Relaxed structures from a DFT study of Sn on Se's site in Ge4Se3S (P-1)

They can include metastable forms and reference structures, such as a clean host or a free molecule. Learned potentials proposed many of the starting structures, and made any amorphous part.

A periodic cell (Ge32S8Se23Sn, charge +1, atomic moments summing to 0.6 μB), relaxed in r2SCAN+rVV10:
64
Lattice="-11.7588 0.0165 -0.0215 3.5389 -2.9523 -10.8487 -3.7098 -11.5476 0.0072" pbc="T T T"
Ge -0.218 -13.37 -9.944
Ge -5.903 -13.441 -9.455
Ge -9.263 -10.58 -9.459
Ge -3.451 -10.571 -9.487
Ge -1.072 -7.736 -9.505
Ge -6.95 -7.598 -9.523
Ge 1.321 -4.884 -9.489
Se -2.624 -13.86 -9.399
Se -0.077 -10.884 -9.371
Ge -4.539 -4.747 -9.359
Se -5.95 -10.912 -9.192
Se -3.565 -8.064 -9.208
Se -9.439 -8.041 -9.248
Se -1.172 -5.21 -9.199
Se -7.055 -5.075 -9.102
Se -8.399 -13.783 -9.05
Sn -7.625 -2.157 -7.248
S -2.937 -11.021 -7.11
S -10.062 -5.213 -7.094
S -8.85 -10.809 -7.049
Se -0.63 -8.143 -6.994
Se -6.507 -7.95 -7.029
S -4.048 -5.156 -7.013
Se -1.624 -2.241 -6.979
Ge -2.782 -13.41 -6.914
Ge -12.328 -10.694 -6.924
Ge -6.476 -10.464 -6.7
Ge -9.905 -7.627 -6.741
Ge -3.993 -7.567 -6.694
Ge -1.652 -4.792 -6.693
Ge -7.782 -4.801 -6.63
Ge -8.795 -13.16 -6.51
Ge -4.282 -9.779 -4.167
Ge -7.92 -6.879 -4.169
Ge -5.408 -3.929 -4.166
Ge -3.064 -1.163 -4.194
Ge -10.27 -9.69 -4.116
Ge -2.002 -6.953 -4.137
Ge 0.425 -3.951 -4.093
Ge -9.043 -1.085 -4.056
Se -5.398 -6.483 -3.884
Se -4.223 -12.301 -3.814
Se -10.207 -12.238 -3.837
S -1.922 -9.378 -3.76
S -7.88 -9.317 -3.846
Se -11.259 -6.482 -3.829
S -3.018 -3.573 -3.819
S -8.942 -3.51 -3.804
Se -4.906 -9.329 -1.695
Se -2.47 -6.451 -1.656
Se -8.339 -6.432 -1.655
Se -5.945 -3.573 -1.668
Se -3.534 -0.672 -1.67
Se -10.749 -9.336 -1.6
Se -11.832 -3.571 -1.618
Se -9.392 -0.681 -1.564
Ge -7.435 -9.683 -1.479
Ge -13.261 -9.684 -1.405
Ge -4.984 -6.787 -1.386
Ge -8.46 -3.899 -1.432
Ge -2.606 -3.914 -1.437
Ge -10.834 -6.801 -1.318
Ge -6.019 -1.054 -1.339
Ge -0.135 -1.059 -1.317

A periodic cell (Ge32S8Se23Sn, charge +3, atomic moments summing to 0.6 μB), relaxed in r2SCAN+rVV10 with forces of up to 0.11 eV/Å left:
64
Lattice="-11.7588 0.0165 -0.0215 3.5389 -2.9523 -10.8487 -3.7098 -11.5476 0.0072" pbc="T T T"
Ge -0.279 -13.251 -10.271
Ge -7.026 -7.564 -9.67
Ge -5.903 -13.359 -9.61
Ge -9.374 -10.569 -9.52
Ge -1.085 -7.709 -9.506
Ge -3.489 -10.546 -9.418
Ge -4.493 -4.751 -9.418
Ge 1.413 -4.836 -9.436
Se -9.51 -8.026 -9.298
Se -7.044 -5 -9.264
Se -8.407 -13.755 -9.24
Se -2.508 -13.843 -9.242
Se -0.124 -10.947 -9.227
Se -6.021 -10.832 -9.226
Se -3.603 -8.012 -9.229
Se -1.102 -5.176 -9.201
S -8.918 -10.82 -7.101
Se -6.59 -7.838 -7.11
S -9.89 -5.253 -7.061
S -4.043 -5.097 -7.053
Se -1.668 -2.227 -7.077
S -3.053 -10.917 -7.039
Se -0.701 -8.072 -6.999
Ge -2.87 -13.321 -6.753
Ge -8.252 -13.086 -6.821
Ge -9.954 -7.685 -6.779
Ge -4.031 -7.5 -6.753
Ge -7.549 -5.286 -6.823
Ge -0.67 -10.613 -6.724
Ge -6.569 -10.444 -6.749
Ge -1.642 -4.759 -6.741
Sn -6.793 -2.73 -5.807
Ge -4.322 -9.796 -4.224
Ge -10.28 -9.611 -4.179
Ge -2.02 -6.972 -4.184
Ge 0.443 -4.011 -4.193
Ge -7.982 -6.847 -4.09
Ge -3.131 -1.131 -4.129
Ge -12.885 -12.597 -4.022
Se -4.319 -12.313 -3.852
Se -11.263 -6.527 -3.87
Ge -5.328 -4.039 -3.883
Se -10.333 -12.227 -3.827
S -1.973 -9.409 -3.83
S -7.895 -9.261 -3.813
Se -5.411 -6.476 -3.816
S -3.068 -3.565 -3.784
S -8.957 -3.499 -3.77
Se -10.793 -9.364 -1.655
Se -4.949 -9.31 -1.657
Se -2.445 -6.495 -1.653
Se -11.839 -3.611 -1.693
Se -3.591 -0.636 -1.66
Se -8.375 -6.417 -1.619
Se -5.975 -3.546 -1.573
Se -9.491 -0.666 -1.558
Ge -13.31 -9.666 -1.463
Ge -7.503 -9.652 -1.426
Ge -8.525 -3.889 -1.389
Ge -10.884 -6.823 -1.341
Ge -4.934 -6.776 -1.254
Ge -2.567 -3.982 -1.34
Ge -0.22 -1.111 -1.342
Ge -6.058 -1.015 -1.316

A periodic cell (Ge32S8Se23Sn, charge +2), relaxed in r2SCAN+rVV10:
64
Lattice="-11.7588 0.0165 -0.0215 3.5389 -2.9523 -10.8487 -3.7098 -11.5476 0.0072" pbc="T T T"
Ge -0.385 -13.419 -10.423
Ge -6.985 -7.673 -9.561
Ge -1.104 -7.758 -9.491
Ge 1.294 -4.883 -9.522
Se -2.672 -13.871 -9.414
Ge -6.014 -13.416 -9.411
Ge -3.458 -10.53 -9.431
Ge -4.538 -4.732 -9.36
Ge -9.252 -10.649 -9.32
Se -7.059 -5.132 -9.308
Se -5.97 -10.888 -9.18
Se -9.485 -8.09 -9.239
Se -3.605 -8.019 -9.206
Se -1.192 -5.229 -9.227
Se -8.53 -13.792 -8.956
Se 0.007 -11.231 -8.901
Sn -11.252 -13.469 -7.335
S -10.01 -5.166 -7.142
S -3.044 -10.935 -7.014
Se -0.674 -7.986 -6.977
Se -6.535 -7.881 -7.039
S -4.056 -5.139 -7
Se -1.624 -2.227 -6.971
Ge -2.798 -13.352 -6.901
S -8.775 -10.74 -6.93
Ge -7.721 -4.701 -6.909
Ge -6.414 -10.392 -6.677
Ge -9.895 -7.589 -6.745
Ge -4.022 -7.532 -6.7
Ge -1.658 -4.786 -6.706
Ge -0.751 -10.436 -6.404
Ge -8.824 -13.031 -6.254
Ge -4.252 -9.853 -4.283
Ge -11.289 -3.976 -4.16
Ge -5.407 -3.95 -4.162
Ge -3.021 -1.188 -4.16
Ge -10.261 -9.698 -4.063
Ge -7.964 -6.887 -4.126
Ge -2.017 -6.926 -4.13
Ge -8.955 -1.156 -4.077
Se -4.154 -12.353 -3.861
Se -5.426 -6.504 -3.855
Se -10.153 -12.241 -3.762
S -1.906 -9.404 -3.834
S -7.887 -9.315 -3.799
Se -11.268 -6.511 -3.816
S -8.885 -3.566 -3.832
S -3.007 -3.59 -3.817
Se -4.942 -9.325 -1.72
Se -11.808 -3.601 -1.654
Se -10.774 -9.353 -1.557
Se -8.352 -6.462 -1.616
Se -2.48 -6.489 -1.618
Se -5.912 -3.622 -1.649
Se -9.339 -0.707 -1.598
Se -3.48 -0.7 -1.644
Ge -13.26 -9.726 -1.458
Ge -7.471 -9.714 -1.437
Ge -4.992 -6.757 -1.366
Ge -8.444 -3.923 -1.438
Ge -2.591 -3.939 -1.438
Ge -0.069 -1.119 -1.392
Ge -10.858 -6.804 -1.291
Ge -5.952 -1.118 -1.243

A periodic cell (Ge32S8Se23Sn, charge +1, atomic moments summing to 0.6 μB), relaxed in r2SCAN+rVV10 with forces of up to 0.12 eV/Å left:
64
Lattice="-11.7588 0.0165 -0.0215 3.5389 -2.9523 -10.8487 -3.7098 -11.5476 0.0072" pbc="T T T"
Ge -0.317 -13.416 -10.345
Ge -6.952 -7.659 -9.607
Ge -5.889 -13.446 -9.488
Ge -1.072 -7.73 -9.519
Ge 1.292 -4.853 -9.55
Se -2.614 -13.854 -9.371
Ge -9.21 -10.625 -9.418
Ge -3.369 -10.567 -9.436
Ge -4.52 -4.738 -9.433
Se -9.447 -8.076 -9.29
Se -1.194 -5.201 -9.254
Se -7.053 -5.12 -9.332
Se -5.879 -10.904 -9.233
Se -3.56 -8.049 -9.234
Se -8.412 -13.771 -9.114
Se 0.056 -11.16 -9.039
Sn -11.397 -13.417 -7.193
S -9.995 -5.169 -7.182
Se -6.509 -7.918 -7.092
S -4.085 -5.131 -7.064
S -2.955 -10.968 -7.03
S -8.732 -10.811 -7.043
Se -0.633 -8 -7.019
Se -1.66 -2.232 -7.026
Ge -7.693 -4.653 -6.949
Ge -2.749 -13.382 -6.819
Ge -6.377 -10.44 -6.753
Ge -9.871 -7.576 -6.794
Ge -4.009 -7.524 -6.744
Ge -1.686 -4.761 -6.741
Ge -8.769 -13.168 -6.585
Ge -12.407 -10.5 -6.548
Ge -4.271 -9.827 -4.262
Ge -7.936 -6.902 -4.181
Ge -2.006 -6.932 -4.166
Ge -11.289 -3.951 -4.214
Ge -5.42 -3.954 -4.216
Ge -3.084 -1.191 -4.246
Ge -10.243 -9.714 -4.126
Ge -8.997 -1.115 -4.095
Se -4.224 -12.324 -3.875
Se -11.255 -6.494 -3.867
Se -5.405 -6.509 -3.881
S -3.027 -3.592 -3.86
S -8.903 -3.535 -3.864
Se -10.188 -12.25 -3.818
S -1.912 -9.392 -3.844
S -7.865 -9.326 -3.84
Se -4.916 -9.33 -1.711
Se -2.467 -6.476 -1.657
Se -8.334 -6.447 -1.675
Se -11.825 -3.594 -1.709
Se -5.929 -3.606 -1.695
Se -3.523 -0.688 -1.698
Se -10.751 -9.347 -1.625
Se -9.38 -0.687 -1.612
Ge -13.253 -9.698 -1.48
Ge -7.461 -9.716 -1.467
Ge -8.445 -3.913 -1.476
Ge -2.598 -3.929 -1.478
Ge -4.976 -6.772 -1.388
Ge -0.116 -1.112 -1.404
Ge -10.83 -6.802 -1.347
Ge -6.001 -1.091 -1.32

A periodic cell (Ge32S8Se23Sn, charge +1, atomic moments summing to 0.6 μB), relaxed in r2SCAN+rVV10 with forces of up to 0.11 eV/Å left:
64
Lattice="-11.7588 0.0165 -0.0215 3.5389 -2.9523 -10.8487 -3.7098 -11.5476 0.0072" pbc="T T T"
Ge -0.282 -13.306 -9.976
Ge -6.917 -7.775 -9.566
Ge -3.494 -10.604 -9.46
Ge -1.064 -7.717 -9.52
Ge -4.537 -4.787 -9.458
Ge 1.323 -4.813 -9.497
Ge -6.099 -13.462 -9.38
Se -2.665 -13.818 -9.305
Se -0.135 -10.863 -9.271
Ge -9.315 -10.633 -9.347
Se -9.426 -8.089 -9.256
Se -7.017 -5.254 -9.297
Se -6.028 -10.943 -9.183
Se -3.566 -8.073 -9.248
Se -1.166 -5.171 -9.216
Se -8.623 -13.873 -9.052
Sn -7.33 -2.22 -7.402
S -3.03 -10.954 -7.075
S -9.95 -5.177 -7.135
S -4.075 -5.185 -7.073
Se -6.487 -7.971 -7.042
Se -0.633 -8.044 -7.01
S -8.865 -10.74 -6.921
Ge -7.61 -4.874 -6.855
Se -1.765 -2.226 -6.936
Ge -2.921 -13.358 -6.791
Ge -0.64 -10.608 -6.775
Ge -9.877 -7.586 -6.762
Ge -6.473 -10.473 -6.678
Ge -3.972 -7.586 -6.747
Ge -1.707 -4.792 -6.708
Ge -8.985 -12.927 -5.911
Ge -4.259 -9.801 -4.203
Ge -7.919 -6.877 -4.164
Ge -2.007 -6.941 -4.157
Ge -5.376 -3.951 -4.154
Ge -11.307 -3.941 -4.156
Ge -2.999 -1.2 -4.195
Ge -12.813 -12.637 -4.104
Ge -10.268 -9.599 -4.096
Se -11.257 -6.487 -3.854
Se -5.389 -6.489 -3.869
S -8.919 -3.506 -3.854
Se -4.144 -12.321 -3.834
Se -10.256 -12.161 -3.79
S -1.916 -9.374 -3.79
S -7.874 -9.296 -3.806
S -2.993 -3.606 -3.813
Se -4.914 -9.347 -1.693
Se -2.454 -6.478 -1.653
Se -8.349 -6.416 -1.66
Se -11.799 -3.591 -1.656
Se -5.917 -3.585 -1.673
Se -3.5 -0.686 -1.669
Se -10.772 -9.317 -1.595
Se -9.369 -0.675 -1.616
Ge -8.457 -3.882 -1.475
Ge -13.279 -9.681 -1.414
Ge -7.434 -9.696 -1.439
Ge -4.965 -6.804 -1.369
Ge -2.565 -3.94 -1.425
Ge -10.848 -6.774 -1.334
Ge -0.103 -1.083 -1.309
Ge -5.947 -1.102 -1.24

A periodic cell (Ge32S8Se23Sn, charge +2), relaxed in r2SCAN+rVV10:
64
Lattice="-11.7588 0.0165 -0.0215 3.5389 -2.9523 -10.8487 -3.7098 -11.5476 0.0072" pbc="T T T"
Ge -0.273 -13.255 -10.3
Ge -5.864 -13.408 -9.642
Ge -7.025 -7.51 -9.618
Ge -9.413 -10.52 -9.461
Ge -1.092 -7.764 -9.496
Ge -3.523 -10.57 -9.384
Ge 1.445 -4.865 -9.42
Ge -4.493 -4.703 -9.412
Se -2.496 -13.848 -9.296
Se -9.535 -7.955 -9.317
Se -7.039 -4.935 -9.28
Se -8.347 -13.714 -9.209
Se -6.05 -10.902 -9.217
Se -0.169 -10.944 -9.245
Se -3.619 -8.036 -9.211
Se -1.079 -5.24 -9.226
S -9.112 -10.655 -7.076
Se -6.649 -7.77 -7.075
S -9.864 -5.201 -7.059
S -4.011 -5.095 -7.06
Se -1.557 -2.349 -7.124
S -3.07 -10.967 -7.024
Se -0.702 -8.109 -6.992
Ge -2.794 -13.388 -6.798
Ge -8.047 -12.874 -6.802
Ge -6.702 -10.634 -6.753
Ge -9.938 -7.657 -6.789
Ge -7.489 -5.231 -6.804
Ge -1.589 -4.845 -6.768
Ge -0.677 -10.65 -6.732
Ge -4.103 -7.491 -6.749
Sn -6.603 -2.572 -5.928
Ge -4.34 -9.803 -4.252
Ge -10.292 -9.605 -4.181
Ge -2.032 -6.987 -4.191
Ge -11.319 -3.991 -4.188
Ge -8.006 -6.841 -4.091
Ge -3.13 -1.153 -4.064
Ge -9.156 -1.107 -4.06
Se -11.281 -6.522 -3.853
Ge -5.328 -4.001 -3.922
Se -4.325 -12.318 -3.838
Se -10.342 -12.217 -3.824
S -1.99 -9.426 -3.838
S -7.909 -9.259 -3.807
Se -5.432 -6.45 -3.826
S -3.047 -3.58 -3.756
S -8.964 -3.542 -3.767
Se -10.802 -9.373 -1.654
Se -4.966 -9.304 -1.677
Se -2.466 -6.507 -1.654
Se -11.845 -3.617 -1.668
Se -8.39 -6.423 -1.608
Se -5.987 -3.549 -1.598
Se -9.479 -0.681 -1.578
Se -3.593 -0.634 -1.613
Ge -13.315 -9.686 -1.471
Ge -7.516 -9.641 -1.421
Ge -8.546 -3.89 -1.394
Ge -10.898 -6.831 -1.32
Ge -4.956 -6.767 -1.267
Ge -2.577 -3.996 -1.322
Ge -0.203 -1.116 -1.329
Ge -6.064 -1.024 -1.302

A periodic cell (Ge72S18Se53Sn, charge +1, atomic moments summing to 0.7 μB), relaxed in r2SCAN+rVV10:
144
Lattice="7.2487 8.5952 -10.8559 7.1351 8.7137 10.8612 10.3895 -8.62 10.8881" pbc="T T T"
S 5.409 6.346 -7.076
Ge 7.748 6.645 -6.593
Ge 10.325 9.96 -6.581
Ge 7.537 4.622 -4.128
Ge 10.022 7.593 -4.127
Se 10.062 5.045 -3.854
S 12.411 7.977 -3.797
Se 11.899 10.859 -1.655
Se 4.694 2.168 -1.617
Se 10.571 2.171 -1.638
Se 7.11 5.077 -1.613
Se 12.975 5.086 -1.634
Se 9.504 7.94 -1.641
Ge 13.888 1.866 -1.467
Ge 2.176 1.832 -1.427
Ge 8.048 1.831 -1.429
Ge 10.465 4.707 -1.359
Ge 6.979 7.612 -1.414
Ge 12.854 7.627 -1.425
Ge 11.761 13.396 -1.42
Ge 4.608 4.713 -1.347
Ge 9.409 10.47 -1.337
Ge 17.675 1.193 1.037
Ge 11.941 1.048 1.381
Ge 6.019 1.061 1.421
Ge 8.499 3.91 1.447
Ge 14.351 3.918 1.395
Ge 10.868 6.818 1.353
Ge 16.754 6.793 1.375
Ge 13.293 9.676 1.436
Ge 15.643 12.609 1.376
Se 15.241 0.671 1.478
Se 17.705 3.664 1.492
Se 14.241 6.434 1.639
Se 8.361 6.45 1.621
Se 10.766 9.351 1.642
Se 13.132 12.212 1.628
Se 9.435 0.68 1.69
Se 5.962 3.597 1.67
Se 11.837 3.578 1.666
Se 16.639 9.321 1.669
Se 3.503 0.702 1.803
Se 15.542 15.139 1.769
Sn 18.146 0.652 3.717
S 10.032 -2.22 3.822
S 14.859 3.498 3.764
S 8.924 3.567 3.818
S 3.057 3.686 3.801
Se 5.41 6.523 3.846
S 7.854 9.323 3.79
S 13.721 9.312 3.802
Se 10.146 12.238 3.842
S 4.14 -2.239 3.852
Se 6.482 0.707 3.889
Se 12.443 0.695 3.873
Ge 14.984 1.109 3.936
Se 17.169 6.384 3.883
Se 11.264 6.487 3.858
Se 16.057 12.205 3.861
Ge 17.239 3.805 3.966
Ge 12.421 -1.874 4.145
Ge 5.45 4.004 4.144
Ge 7.937 6.903 4.105
Ge 13.786 6.894 4.136
Ge 10.229 9.693 4.125
Ge 16.107 9.675 4.15
Ge 18.579 12.63 4.142
Ge 12.648 12.651 4.112
Ge 6.524 -1.857 4.162
Ge 8.991 1.138 4.175
Ge 11.303 3.943 4.159
Ge 6.16 -3.95 6.726
Ge 8.661 -0.984 6.718
Ge 5.097 1.789 6.705
Ge 13.484 4.748 6.741
Ge 7.577 4.787 6.744
Ge 12.374 10.53 6.746
Ge 18.215 10.534 6.731
Ge 12.072 -3.979 6.752
Ge 14.528 -1.01 6.761
Ge 10.996 1.797 6.752
Ge 19.314 4.794 6.783
Ge 15.787 7.55 6.764
Ge 9.91 7.576 6.75
Ge 16.786 1.839 6.877
Se 14.592 -3.563 7.044
Se 8.691 -3.537 6.978
Se 7.622 2.234 7.012
Se 13.535 2.197 7.015
Se 12.429 7.979 7.017
Se 18.302 7.981 7.03
S 20.6 10.924 7.039
S 11.048 -0.622 7.067
S 16.909 -0.598 7.109
Se 19.323 2.228 7.059
S 9.959 5.149 7.071
S 15.863 5.112 7.087
S 21.702 5.144 7.106
S 14.75 10.887 7.073
Se 9.166 -6.389 9.164
Se 11.604 -3.523 9.225
Se 8.133 -0.657 9.211
Se 14.001 -0.668 9.234
Se 10.548 2.241 9.244
Se 7.043 5.133 9.239
Se 12.929 5.099 9.222
Se 21.212 8.035 9.237
Se 16.402 2.249 9.331
Se 18.796 5.117 9.257
Se 9.473 8.017 9.252
Se 15.346 8.002 9.256
Ge 11.47 -0.984 9.436
Ge 10.403 4.781 9.439
Ge 9.086 -3.852 9.469
Ge 8.044 1.873 9.522
Ge 13.881 1.871 9.527
Ge 16.261 4.806 9.463
Ge 12.837 7.638 9.516
Ge 6.971 7.669 9.51
Ge 18.706 7.658 9.533
Ge 15.386 -1.769 12.229
Ge 14.264 3.999 12.226
Ge 20.138 3.962 12.226
Ge 13.041 -4.668 12.267
Ge 11.91 1.078 12.307
Ge 17.786 1.081 12.313
Ge 22.583 6.791 12.282
Ge 16.711 6.854 12.324
Ge 10.808 6.881 12.382
Se 12.878 -2.146 12.489
Se 15.265 0.757 12.535
Se 11.756 3.621 12.504
Se 17.634 3.616 12.512
Se 14.185 6.533 12.535
Se 20.062 6.501 12.511
S 12.341 0.707 14.674
Se 14.673 3.654 14.721
Ge 12.434 -1.726 14.994
Ge 14.72 1.104 15.02
Ge 17.201 4.062 15.004
Ge 14.41 -1.026 17.617
Ge 16.905 1.918 17.558
Se 16.94 -0.621 17.907
S 19.27 2.302 17.961

A periodic cell (Ge72S18Se53Sn, charge -2), relaxed in r2SCAN+rVV10:
144
Lattice="7.2487 8.5952 -10.8559 7.1351 8.7137 10.8612 10.3895 -8.62 10.8881" pbc="T T T"
S 5.422 6.335 -7.069
Sn 7.826 9.307 -6.936
Ge 7.812 6.649 -6.66
Ge 7.533 4.645 -4.14
Ge 13.426 4.62 -4.114
Ge 10.002 7.612 -4.119
Se 10.063 5.051 -3.849
S 12.392 7.984 -3.795
Se 9.086 10.815 -3.845
Se 4.713 2.154 -1.61
Se 10.574 2.16 -1.621
Se 7.115 5.08 -1.599
Se 12.978 5.079 -1.626
Se 9.48 7.95 -1.624
Se 11.907 10.838 -1.594
Ge 6.942 7.645 -1.456
Ge 2.17 1.838 -1.377
Ge 8.036 1.839 -1.423
Ge 13.923 1.836 -1.418
Ge 10.464 4.696 -1.355
Ge 12.846 7.631 -1.432
Ge 11.784 13.369 -1.405
Ge 4.625 4.69 -1.328
Ge 9.374 10.486 -1.339
Ge 17.792 1.053 1.326
Ge 6.102 1.025 1.367
Ge 11.976 1.003 1.399
Ge 14.41 3.87 1.445
Ge 10.877 6.806 1.375
Ge 16.785 6.774 1.409
Ge 15.678 12.554 1.376
Ge 8.519 3.896 1.453
Ge 13.301 9.658 1.451
Se 9.454 0.666 1.633
Se 15.263 0.656 1.569
Se 17.735 3.604 1.595
Se 13.155 12.191 1.647
Se 3.603 0.692 1.701
Se 11.888 3.547 1.663
Se 6 3.572 1.654
Se 8.371 6.44 1.65
Se 14.266 6.404 1.661
Se 10.773 9.337 1.66
Se 16.654 9.313 1.654
Se 15.551 15.073 1.709
S 4.128 -2.221 3.844
S 10.002 -2.231 3.829
S 8.977 3.52 3.818
S 14.892 3.464 3.802
S 3.089 3.621 3.81
S 7.854 9.319 3.786
S 13.749 9.284 3.821
Se 6.531 0.697 3.866
Se 12.366 0.68 3.893
Se 17.174 6.44 3.901
Se 5.41 6.502 3.855
Se 11.287 6.459 3.875
Se 10.162 12.227 3.854
Se 16.072 12.181 3.878
Ge 9.053 1.079 4.124
Ge 14.981 1.053 4.055
Ge 17.269 3.806 4.084
Ge 5.446 3.955 4.135
Ge 7.927 6.909 4.136
Ge 16.15 9.644 4.148
Ge 10.227 9.684 4.144
Ge 12.674 12.668 4.127
Ge 12.392 -1.856 4.159
Ge 6.522 -1.845 4.165
Ge 3.195 1.197 4.191
Ge 11.352 3.901 4.152
Ge 13.814 6.869 4.151
Ge 19.674 6.876 4.164
Ge 18.579 12.652 4.162
Ge 17.048 1.634 6.271
Ge 5.073 1.815 6.709
Ge 12.065 -4.006 6.772
Ge 8.673 -0.992 6.754
Ge 14.559 -1.036 6.775
Ge 11.022 1.818 6.782
Ge 7.585 4.748 6.756
Ge 13.479 4.731 6.778
Ge 19.35 4.725 6.782
Ge 15.754 7.519 6.79
Ge 9.9 7.566 6.783
Ge 12.379 10.519 6.763
Ge 18.223 10.511 6.755
Se 8.705 -3.553 7.021
Se 7.648 2.208 7.02
Se 12.423 7.964 7.044
Se 18.289 7.959 7.044
Se 14.582 -3.605 7.056
S 16.938 -0.744 7.06
S 11.056 -0.622 7.096
Se 13.533 2.199 7.074
S 9.97 5.144 7.094
S 15.838 5.117 7.125
S 21.74 5.133 7.109
S 14.755 10.888 7.074
S 20.611 10.904 7.075
Se 9.194 -6.433 9.207
Se 8.126 -0.659 9.238
Se 7.06 5.104 9.246
Se 11.621 -3.543 9.256
Se 14.034 -0.689 9.269
Se 10.541 2.233 9.273
Se 16.442 2.214 9.293
Se 12.924 5.097 9.271
Se 18.815 5.079 9.267
Se 9.455 8.015 9.281
Se 15.336 8.01 9.277
Se 21.208 8.002 9.25
Ge 9.105 -3.906 9.521
Ge 11.507 -0.997 9.459
Ge 8.026 1.886 9.515
Ge 16.282 4.688 9.516
Ge 10.4 4.773 9.468
Ge 18.703 7.611 9.542
Ge 13.995 1.866 9.584
Ge 12.832 7.631 9.552
Ge 6.949 7.654 9.563
Ge 15.381 -1.778 12.242
Ge 14.278 3.982 12.23
Ge 20.138 3.967 12.24
Ge 13.03 -4.695 12.328
Ge 11.922 1.073 12.316
Ge 17.759 1.093 12.272
Ge 16.704 6.834 12.309
Ge 22.569 6.815 12.311
Ge 10.813 6.864 12.345
Se 12.877 -2.148 12.52
Se 11.771 3.621 12.523
Se 17.634 3.622 12.54
Se 14.174 6.515 12.533
Se 20.039 6.5 12.521
Se 15.251 0.749 12.552
S 12.359 0.712 14.695
Se 14.688 3.641 14.742
Ge 14.739 1.094 15.042
Ge 17.208 4.062 15.033
Ge 14.424 -1.051 17.625
Ge 16.887 1.908 17.592
Se 16.945 -0.631 17.92
S 19.257 2.287 17.974

A periodic cell (Ge72S18Se53Sn), relaxed in r2SCAN+rVV10:
144
Lattice="7.2487 8.5952 -10.8559 7.1351 8.7137 10.8612 10.3895 -8.62 10.8881" pbc="T T T"
S 5.381 6.374 -7.066
Ge 7.725 6.702 -6.54
Ge 10.373 9.897 -6.529
Ge 7.545 4.614 -4.131
Ge 10.034 7.602 -4.126
Se 10.072 5.046 -3.845
S 12.417 7.993 -3.792
Se 4.69 2.172 -1.599
Se 10.574 2.17 -1.621
Se 7.122 5.067 -1.607
Se 12.987 5.083 -1.632
Se 9.506 7.939 -1.627
Se 11.935 10.851 -1.595
Ge 13.9 1.86 -1.471
Ge 2.159 1.848 -1.416
Ge 8.05 1.824 -1.408
Ge 6.984 7.605 -1.404
Ge 12.851 7.632 -1.425
Ge 11.772 13.391 -1.407
Ge 4.615 4.709 -1.334
Ge 10.474 4.705 -1.344
Ge 9.433 10.468 -1.317
Ge 17.66 1.169 1.129
Ge 11.947 1.033 1.385
Ge 6.019 1.054 1.419
Se 17.708 3.666 1.446
Ge 14.364 3.916 1.391
Ge 10.871 6.819 1.368
Ge 16.756 6.805 1.387
Ge 13.301 9.691 1.449
Ge 15.645 12.642 1.419
Se 15.209 0.685 1.452
Ge 8.497 3.909 1.457
Se 8.361 6.456 1.644
Se 9.439 0.688 1.673
Se 5.967 3.595 1.668
Se 11.856 3.572 1.659
Se 14.24 6.446 1.654
Se 16.652 9.337 1.679
Se 10.776 9.352 1.653
Se 13.136 12.236 1.654
Se 3.515 0.704 1.794
Se 15.539 15.171 1.812
Sn 18.204 0.703 3.74
S 10.028 -2.212 3.824
S 14.885 3.486 3.753
S 8.943 3.558 3.828
S 3.043 3.678 3.81
S 7.854 9.327 3.803
S 13.73 9.317 3.821
S 4.141 -2.221 3.868
Se 6.498 0.722 3.902
Se 12.441 0.696 3.886
Ge 15.028 1.087 3.909
Ge 17.267 3.775 3.903
Se 17.17 6.386 3.889
Se 5.402 6.531 3.853
Se 11.269 6.486 3.874
Se 10.143 12.241 3.852
Se 16.059 12.216 3.901
Ge 12.428 -1.854 4.143
Ge 5.421 3.996 4.147
Ge 7.926 6.909 4.135
Ge 13.794 6.901 4.15
Ge 10.236 9.698 4.14
Ge 12.644 12.689 4.136
Ge 6.529 -1.833 4.171
Ge 9.012 1.129 4.16
Ge 11.326 3.935 4.151
Ge 16.123 9.68 4.162
Ge 18.583 12.656 4.168
Ge 6.164 -3.951 6.723
Ge 12.077 -3.985 6.737
Ge 8.654 -0.97 6.737
Ge 5.118 1.827 6.73
Ge 18.205 10.536 6.742
Ge 14.521 -1.013 6.775
Ge 11.005 1.801 6.754
Ge 13.483 4.742 6.765
Ge 7.592 4.775 6.768
Ge 19.333 4.779 6.781
Ge 15.783 7.545 6.764
Ge 9.906 7.578 6.767
Ge 12.371 10.528 6.768
Ge 16.817 1.822 6.866
Se 14.599 -3.567 7.046
Se 8.697 -3.527 6.981
Se 7.671 2.232 7.041
Se 13.549 2.193 7.025
Se 12.427 7.979 7.038
Se 18.298 7.981 7.029
S 20.593 10.926 7.034
S 11.047 -0.616 7.075
S 16.91 -0.612 7.117
Se 19.366 2.216 7.067
S 15.866 5.112 7.091
S 21.721 5.13 7.104
S 9.974 5.157 7.088
S 14.751 10.878 7.091
Se 9.166 -6.398 9.142
Se 11.614 -3.528 9.214
Se 8.13 -0.65 9.234
Se 21.218 8.023 9.22
Se 14 -0.67 9.257
Se 10.577 2.236 9.256
Se 16.428 2.235 9.323
Se 7.049 5.138 9.263
Se 12.936 5.103 9.252
Se 18.808 5.112 9.265
Se 9.463 8.025 9.263
Se 15.354 7.993 9.263
Ge 11.469 -0.99 9.445
Ge 9.092 -3.872 9.47
Ge 8.063 1.883 9.539
Ge 13.899 1.869 9.537
Ge 10.41 4.779 9.458
Ge 16.278 4.796 9.468
Ge 12.843 7.637 9.544
Ge 6.956 7.68 9.525
Ge 18.715 7.651 9.534
Ge 15.383 -1.769 12.234
Ge 14.263 4.01 12.232
Ge 20.144 3.964 12.231
Ge 13.051 -4.678 12.296
Ge 11.922 1.086 12.315
Ge 17.801 1.077 12.32
Ge 22.579 6.802 12.286
Ge 16.709 6.862 12.322
Ge 10.804 6.897 12.386
Se 12.872 -2.141 12.498
Se 15.278 0.759 12.529
Se 11.756 3.631 12.527
Se 17.638 3.617 12.518
Se 14.183 6.541 12.538
Se 20.06 6.501 12.501
S 12.348 0.708 14.681
Se 14.678 3.66 14.729
Ge 12.434 -1.726 15.003
Ge 14.729 1.107 15.016
Ge 17.206 4.075 15.012
Ge 16.9 1.917 17.538
Ge 14.419 -1.045 17.597
Se 16.947 -0.622 17.901
S 19.268 2.304 17.951
